Simulation summary

Task: estimate the r2SCAN meta-GGA result for AlCoF6 (R-3) (cell parameters taken from IrAlF6).
Answer: mean distance to the closest neighbouring atom 1.823 Å and mean distance between the cobalt site and the 6 closest atoms 1.914 Å

Q: What does HSE06 hybrid DFT give for Ga2O7Ti2 (C2/m)?
A: The mass density is 4.372 g/cm3, the mean distance to the closest neighbouring atom is 1.831 Å, the unit-cell edge length a is 6.291 Å, the lattice parameter b is 8.381 Å, the c lattice constant is 5.134 Å and the conventional unit cell angle β is 103.0 °.

Task: estimate the r2SCAN meta-GGA result for GaSeF (P63mc).
Answer: computed direct gap E_g,dir 0.863 eV

Task: estimate the optPBE-vdW result for AuEu (Cmcm).
Answer: Fermi velocity averaged over the Fermi surface 1.800 10⁵ m/s, spin polarization near the Fermi level 68.63 % and largest atomic spin magnetic moment 6.595 Bohr magnetons